Computed values

[scalar-relativistic r2SCAN] single gas-phase pair of neutral Mn and Cd atoms, lowest state identified, spin-unrestricted SCF: expectation value of the total spin-squared operator S² at r = 0.3 Å = 1.24, expectation value of the total spin-squared operator S² at r = 0.35 Å = 0.76, expectation value of the total spin-squared operator S² at r = 0.4 Å = 0.76, expectation value of the total spin-squared operator S² at r = 0.45 Å = 0.77, expectation value of the total spin-squared operator S² at r = 0.5 Å = 3.76, expectation value of the total spin-squared operator S² at r = 0.6 Å = 3.76
[r2SCAN+rVV10] aminated (001) monoclinic HfO2 covered by 3.8 bridging NH2 and 3.8 bridging OH per square nanometre, etch step *Hf + *OH + HF(g) → *Hf-F + H2O(g) (HF turning OH into H2O), 1.06 nm² supercell (remark: not checked against measurements; other bonds change too; the surface is metastable, as it has a lower form): reverse activation energy from the adsorbed products = 0.31 eV, overall barrier including desorption (largest rise from any state to a later one) = 0.44 eV
[GGA-PBEsol] (Ta, N) co-doped rutile TiO2 with 1 Ta replacing Ti and 1 N replacing O in 16 formula units, most stable configuration found, fully relaxed cell, monoclinic Cm, parent rutile axes with a ≤ b, monodomain, constant strain, T = 0 K (remark: the same calculation in r2SCAN+rVV10 missed its lab check; a very soft mode makes the permittivity uncertain along one axis; functionals disagree over twofold along one direction; functionals disagree on how polar it is; the cell is polar, so this may be a frozen ferroelectric's response; undoped rutile TiO2 comes out much too soft): mean zero-frequency dielectric permittivity ε(0) = 448, static k-value in the a direction = 258, static εr along b = 258, static relative permittivity along the c axis = 830
[LDA] tetragonal (P42/nmc) Hf0.5Zr0.5O2 with Gd on 3.12% of the cation sites and Ta on 3.12% of the cation sites, stress-free, one quasi-random Hf15Zr15GdTaO64 cell (remark: the same calculation in r2SCAN+rVV10 missed its lab check; the cell is held, and may deform if free; functionals disagree widely): tr(ε^S)/3 (static, relative) = 51.9, smallest principal component of the clamped static dielectric tensor = 19.9, intermediate principal static κ at fixed strain = 64.8, greatest principal value of the static relative permittivity tensor at zero strain change = 70.9
[r2SCAN+rVV10//rev-vdW-DF2] surface reaction CH3N(CH)CH3_ads → CH3N(CH)CH2_ads + H_ads on single-crystal Ir(111) (remark: not checked against measurements): reaction energy with each species adsorbed separately = -0.20 eV
[RPBE + defect scattering theory] RhSi (space group #62), interstitial P (remark: not checked against measurements; only the initial slope, as a whole at.% may add far less; a host atom left its site as it relaxed; may depend on the cell's size; may not be converged with the cell's size): orientationally averaged specific residual resistivity (dilute limit) = 221 μΩ cm per at.%
[transition-state theory on ωB97M-V//r2SCAN+rVV10] hydroxylated monoclinic ZrO2(-111), with 4.5 bridging OH per nm², reaction C4H12NOSi* + H2 → C4H13NOSi + H* at a full inhibitor layer of bis(dimethylamino)dimethylsilane (bound by SiMe2(NMe2)2 + H* → SiC4H12N* + C2H7N; 2.3 per nm²), 1.33 nm² cell, gas at 10 Pa (remark: r2SCAN+rVV10 missed its lab check on layers' densities and losses; other bonds change too; with estimated vibrations): Arrhenius desorption energy E_des of the gaseous product, T = 250 °C = 1.27 eV, log10 of the desorption rate constant of the gaseous product in s⁻¹ at 250 °C = 9.0
[LAK on r2SCAN geometries] amorphous indium-gallium oxide (2:1 In:Ga), Ga atom (neighbours O at 1.87, 1.88, 1.90 and 1.91 Å; nearest metal In at 3.14 Å; 4.4 Å from the defect) at an O vacancy (charge +1; the missing O was bonded to 4 In; nearest metals In at 2.1 Å, In at 2.2 Å, In at 2.3 Å, In at 2.7 Å and Ga at 3.6 Å) (remark: not checked against measurements; a learned potential made the glass; the isotropic part lacks core polarization; this form is never the stable one in HSE06): ⁶⁹Ga isotropic hyperfine coupling constant = 55.5 MHz, ⁶⁹Ga principal hyperfine coupling (smallest in magnitude) = 52.8 MHz, gallium-69 principal hyperfine parameter A of intermediate magnitude = 53.2 MHz, ⁶⁹Ga HFC tensor principal value of greatest magnitude = 60.6 MHz
[r2SCAN+rVV10] NbOI2-structured monolayer NbOCl2, at +4% strain along the metal-oxygen chain axis with the other axis held, relaxed from a polar start (remark: not checked against measurements): 2D stress along the metal-oxygen chain axis (positive if tensile) = 3.25 N/m, 2D stress along the halogen-bridged axis (positive if tensile) = 0.23 N/m
[HSE06 ΔSCF on r2SCAN geometries] amorphous In-Ga-Zn oxide (In:Ga:Zn = 1:1:2), O atom (of a hydroxyl; neighbours Zn at 1.95 Å (which has 4 O), Ga at 2.04 Å (5 O), In at 2.62 Å (4 O); H at 0.981 Å; 0.98 Å from the defect) at interstitial H (charge -1; as a hydroxyl; nearest metals Zn at 2.4 Å, Ga at 2.6 Å, Ga at 2.7 Å, Zn at 3.0 Å and Ga at 3.0 Å) (remark: a learned potential made the glass; metals trap two of the electrons, and in HSE06 such forms are almost never as stable as charge +1; without the cell's charged background, about 0.2 eV higher per unit of positive charge): O 1s core-level binding energy shift relative to the O average in the defect-free film = 1.15 eV
[ωB97X-D3(BJ)] gas-phase oxidative addition Pt(CH3)2(cod) + CH3OH → PtH(CH3O)(CH3)2(cod), cod: 1,5-cyclooctadiene (remark: the path may end in a higher isomer of the product): Hirshfeld partial charge on Pt in the reaction product = 0.51 e
[a collision-limit estimate on CCSD(T)//PBE0-D3(BJ)] gas-phase reaction Nb(SiMe3)F4 → NbF4 + SiMe3 (remark: not checked against measurements): maximum possible log10 k∞ at 200 °C, k∞ in s⁻¹ = -3.5, maximum possible log10 k∞ at 300 °C, k∞ in s⁻¹ = 0.4, maximum possible log10 k∞ at 400 °C, k∞ in s⁻¹ = 3.1